Computed values

compound & space group & theory & result & observed \\
\hline
ZnTe & C2/c & DFT-PBE & density 6.00 g/cm³; energy above competing phases 189 meV/atom; cohesive energy 2.04 eV/atom & ZnTe (F-43m): cohesive energy = 2.4 eV per atom; ZnTe (zincblende, F-43m): density = 5.639 g/cm³ \\
Sr2Bi3Fe3O12 & P1 & DFT (r2SCAN) & computed band gap 0.18 eV & - \\